Simulation summary

- the gas-phase ligand exchange Rh(CH2CHCH2)3 + SiH3N(CH3)2 → Rh(CH2CHCH2)2(N(CH3)2) + SiH3CH2CHCH2: PBE0-D3(BJ)//ωB97X-D3(BJ) (remark: not checked against measurements) H(products) − H(reactants) at 298 K 121.8 kJ/mol
- gas-phase reaction TaCl5(AsH3) → TaCl5 + AsH3: CCSD(T)//PBE0-D3(BJ) (remark: not checked against measurements) reaction enthalpy for bond cleavage at 298 K 46.4 kJ/mol
- SiClI3(a) → SiI3(a) + Cl(a) on the Si-terminated (110) face of Mo3Si: optB88-vdW//rev-vdW-DF2 (remark: the same calculation in rev-vdW-DF2 missed its lab check; only an estimate, as no saddle converged; further bonds break past the saddle) activation barrier relative to the adsorbed reactant 0.56 eV, apparent activation barrier, referenced to the gas-phase reactant -1.88 eV
- amorphous Al2O3 with 7.2 OH per nm², reaction O-[C4H12NSi]* + MoCp2H2 → O-MoH(C5H5)2* + [C4H12NSi]H (MoCp2H2 = bis(cyclopentadienyl)dihydridomolybdenum) at a full inhibitor layer of bis(dimethylamino)dimethylsilane (bound by SiMe2(NMe2)2 + H* → SiC4H12N* + C2H7N; 1.8 per nm²), less one molecule per cell,, 1.11 nm² cell: optB88-vdW//r2SCAN+rVV10 (remark: not checked against measurements; from a constrained structure, not a true saddle; one patch of a glass that a learned potential made; the slab has a lower form) energy of the transition state with respect to the separated reactants 1.74 eV, activation energy E_a referenced to the adsorbed state 3.03 eV
- gas-phase reaction BH2(OiPr) → BH3 + Me2CO: PBE0-D3(BJ) (remark: not checked against measurements; the saddle lies below the separated products) ΔH^‡(298 K), single step 180.0 kJ/mol, single-step entropy of activation, ΔS‡, at 298 K and 1 bar 17 J/(mol K)
- unsupported (110) nanosheet comprising 4 cationic layers of orthorhombic Pca21-Hf0.5Zr0.5O2, polar c axis, layer-by-layer Hf/Zr ordering, no adsorbates: HSE06 on r2SCAN+rVV10 geometries (remark: not checked against measurements) specific surface energy (mean of both faces) 1.5 J m⁻², ΔE vs. bulk monoclinic (P21/c) 934.8 meV per cation, bulk energy difference ΔE, parent phase minus monoclinic (P21/c) phase 67.1 meV per cation, magnitude of the vacuum-level offset between the two faces 0.01 eV
- gas-phase reaction Al(CH3CH(CH3)O)(CH3)2 + cyclo[NHSiH2NHSiH2] → Al(NHSiH2NHSiH2CH3)(CH3CH(CH3)O)(CH3), second reactant: a molecular model of a silazane ring of two Si; surface modeled: silicon nitride: PW6B95-D3(BJ)//ωB97X-D3(BJ) (remark: not checked against measurements; a structure keeps a stray imaginary mode) activation enthalpy at 298 K relative to the separated reactants on the singlet surface -33.9 kJ/mol
- MoCl4/Mo(110) adsorption system: r2SCAN+rVV10//rev-vdW-DF2 (remark: the same calculation in rev-vdW-DF2 missed its lab check; some starts fell apart, so it may be short-lived) adsorption energy (negative values indicate binding) -5.91 eV, formation energy (reference species: Mo(s), HCl(g), H2(g)) -6.74 eV
- gas-phase reaction [LuI3]2 → 2 LuI3: a collision-limit estimate on CCSD(T)//PBE0-D3(BJ) (remark: not checked against measurements) log10 k_∞ (s⁻¹), upper bound, 200 °C -4.2, log10 k_∞ (s⁻¹), upper bound, 300 °C -0.1, log10 k_∞ (s⁻¹), upper bound, 400 °C 2.8
- reaction Ru(acac)2(CO)* → Ru(acac)(CO)* + acac* on Al-terminated RuAl(100), acac: acetylacetonate: harmonic transition-state theory on optB88-vdW//rev-vdW-DF2 (remark: the same calculation in rev-vdW-DF2 missed its lab check on barriers; no saddle was found on the path) log10 of the rate constant of the forward reaction in s⁻¹ at 200 °C 8.4, log10 of the rate constant of the forward reaction in s⁻¹ at 300 °C 9.2, log10 of the rate constant of the forward reaction in s⁻¹ at 400 °C 9.7, log10 of the site-normalized backward rate constant in s⁻¹ at unit coverages, 300 °C 7.7
- N on O's site in amorphous In-Ga-Zn oxide (In:Ga:Zn = 1:4:1), at an O site originally bonded to Ga at 1.83 Å, Ga at 1.87 Å, Ga at 1.97 Å: hybrid DFT (HSE06) (remark: a learned potential made the glass; not checked against measurements, and a related check on crystals missed; one site in one model) trap level E_t − E_v (+1/-1) 1.67 eV
- low-density amorphous InGaZnO4 (4.75 g/cm³), In atom (bonded to 6 O; 2.76 Å from the defect) at interstitial H (charge -1; as a hydroxyl; nearest metals Zn at 2.3 Å, Ga at 2.3 Å, In at 2.6 Å, In at 2.8 Å and In at 2.8 Å): DFT (r2SCAN) (remark: such values missed their lab check, which had only other elements; a learned potential made the glass; it may ionize in a larger cell; metals trap two of the electrons, and in HSE06 such forms are almost never as stable as charge +1; includes a lasting rearrangement of the glass) indium-115 quadrupolar coupling C_Q 249 MHz, EFG asymmetry parameter η 0.66
- gaseous IrI, name: iridium monoiodide: binary-encounter-Bethe (BEB) theory on Hartree-Fock orbitals with an ωB97M-V threshold (remark: not checked against measurements; Hartree-Fock's electronic state may differ from DFT's) total electron impact ionisation cross-section at 70 eV 11.6 Å², total electron impact ionisation cross-section at 100 eV 10.9 Å², total electron impact ionisation cross-section at 200 eV 8.32 Å², total electron impact ionisation cross-section at 500 eV 4.77 Å², total electron impact ionisation cross-section at 1000 eV 2.86 Å²
- the reaction NHNH* → 2 NH* on W(110): rev-vdW-DF2 (remark: this method missed its lab check) activation barrier relative to the adsorbed reactant 0.15 eV, apparent activation barrier, referenced to the gas-phase reactant -3.72 eV
- an extra Cu atom in amorphous GeO2, charge 0, mean over cells: HSE06 on r2SCAN geometries (remark: not checked against measurements; a learned potential made the glass) effective migration barrier over 10 Å, measured from the lowest site 1.95 eV
- reaction 1/2 [Al(N(CH3)2)3]2(g) + IrCp(CO)2(g) → IrAl(s) + CpH(g) + 3 CH3NCH2(g) + 2 CO(g) + H2(g): optB88-vdW//rev-vdW-DF2 (remark: this method missed its lab check, putting depositions too far uphill) reaction energy (electronic) 4.75 eV, Δ_rG at 200 °C, p_i = 1 bar for every gas 0.10 eV, Δ_rG at 300 °C, p_i = 1 bar for every gas -0.74 eV, Δ_rG at 400 °C, p_i = 1 bar for every gas -1.58 eV
- gaseous SiCl3(OPh), name: trichloro(phenoxy)silane: ωB97M-V//ωB97X-D3(BJ) contribution of carbon 2p atomic orbitals to the molecular orbital that loses an electron on vertical ionization 87 %, contribution of oxygen 2p atomic orbitals to the molecular orbital that loses an electron on vertical ionization 9 %, r_rms of the orbital vacated on vertical ionisation 1.9 Å
- imidazole adsorbed on bare Cu2O(111), coverage 0.81 per nm², intact: r2SCAN+rVV10 E_ads (negative for stable adsorption) -1.93 eV
- clean Ge(100)-p(2×2) with buckled dimers, Ge atom (in GeH3; bonded to 3 H, and to Ge of the surface) of reacted GeH4 (split into GeH3 (on Ge) and H (on Ge)), coverage = 0.78/nm2: HSE06 ΔSCF on r2SCAN+rVV10 geometries (remark: not checked against measurements; a 3p hole stands in for the 3d one; other products may be lower) Ge 3d5/2 chemical shift referenced to the germanium atom bonded to 4 H in the free GeH4 molecule -2.01 eV
- 4H-carborundum (P63mc, hexagonal), Co interstitial, N↑ − N↓ equivalent to 2 μB at q = +1 and 1 μB at q = 0, higher-lying local minimum at q = 0: DFT (r2SCAN) (remark: one charge is never the lowest (negative U); this method missed its lab check) trap level E_t − E_v (+1/0) 1.70 eV, trap depth E_c − E_t (+1/0) 0.91 eV
- aqueous cleavage of the Si-C bond of Si(OH)3-CH2OH (a cluster model of a low-k film, as made or after a plasma) by HF, 3 added explicit waters, c(etchant) = 1 mol/L, along the associative path: LC-ωPBE-D3(BJ)/SMD//B3LYP-D4 (remark: this method missed its lab check) Gibbs free energy of the reactant complex relative to the separated reactants at 25 °C 21.9 kJ/mol, free energy of activation from the separated reactants to the first transition state at 25 °C (Si–F bond formation with 3 hydrogen transfers) 62.3 kJ/mol, ΔG of the adduct intermediate with respect to the separate reactants at 25 °C 23.4 kJ/mol, Gibbs energy at 25 °C of the second activated complex (Si–C bond scission and 4 hydrogen transfers) taking the separated reactants as zero 153.7 kJ/mol, relative free energy of the product complex (PC) at 25 °C, with the sum of the isolated reactants set to zero -107.8 kJ/mol
- process H2O + Si(OH)2(CH2SiH3)2 → SiH3(CH3) + Si(OH)3(CH2SiH3) in the aqueous phase, 1 mol dm⁻³ in pure water, undissociated forms, no explicit solvent: ωB97M-V/C-PCM//B3LYP-D4 (remark: checked against only a few measurements) ΔG of reaction (25 °C) -104.5 kJ/mol
- LaCl3(10-10), reaction La* + THF(g) → La(THF)* at a top La atom (originally bonded to 8 Cl), 1.96 nm² cell: HSE06-D3(BJ)//r2SCAN+rVV10 (remark: not checked against measurements) reaction energy of the ligand's uptake -1.24 eV
- bare monoclinic HfO2(001), O atom (in OH; bonded to H, and to 2 Hf of the surface) of reacted H2O (split into OH (on Hf) and H (on O)), coverage 0.95 per nm²: r2SCAN+rVV10 (remark: the surface is metastable, as it has a lower form; other products may be lower) bonded O–H distance 0.96 Å, min. O-Hf bond length (to surface) 2.13 Å, longest O–Hf(surf) bond length 2.21 Å, z − z(top heavy atom of the adsorbate-free surface) 0.2 Å